## diamond-cubic germanium (space group Fd3̄m, No. 227), C interstitial defect, at the measured lattice, charge +1, spin 1/2, about C2v symmetry, nucleus: Ge with 4 Ge at 2.39 to 2.45 Å, 3.53 Å from the atom with the most spin, mean of 2 alike
HSE06 results
remark: the isotropic part lacks core polarization
a_iso(⁷³Ge): -12.2 MHz
b(⁷³Ge) (hyperfine tensor with A∥ = a + 2b): -2.54 MHz

## zinc blende Si₀.₅Ge₀.₅ (space group F4̄3m, No. 216), Ta substituting for Si, an ordered alloy, charge -1, spin 1, about Td symmetry, nucleus: Ge with 3 Si at 2.39 Å and 1 Ta at 2.52 Å, 2.52 Å from the atom with the most spin, mean of 4 alike
DD-PBE0 on HSE06 geometries results
remark: the isotropic part lacks core polarization
a_iso(⁷³Ge): 12.1 MHz
b(⁷³Ge) (hyperfine tensor with A∥ = a + 2b): 0.32 MHz

## tetragonal germanium dioxide, Y substituting for Ge, charge 0, spin 1/2, about Cs symmetry, nucleus: Ge with 6 O at 1.83 to 1.96 Å, 1.96 Å from the atom with the most spin
HSE06 results
remark: the isotropic part lacks core polarization
a_iso(⁷³Ge): 6.59 MHz
b(⁷³Ge) (hyperfine tensor with A∥ = a + 2b): 0.17 MHz

## α-alumina (space group R3̄c, No. 167), complex formed by Ge substituting for Al and Ca substituting for Al, charge -1, spin 1/2, about C3 symmetry, nucleus: Ge with 6 O at 2.02 to 2.05 Å, part of the defect and with the most spin
HSE06 results
remark: this charge is never the stable one; the isotropic part lacks core polarization
a_iso(⁷³Ge): -1603 MHz
b(⁷³Ge) (hyperfine tensor with A∥ = a + 2b): -2.14 MHz

## wurtzite AlN (space group P63mc), Ge on Al's site next to a vacancy of N, charge -3, spin 1/2, about Cs symmetry, nucleus: Ge with 3 Al at 2.34 to 2.37 Å, part of the defect and with the most spin
r2SCAN on HSE06 geometries results
remark: the isotropic part lacks core polarization
a_iso(⁷³Ge): -359 MHz
b(⁷³Ge) (hyperfine tensor with A∥ = a + 2b): -15.2 MHz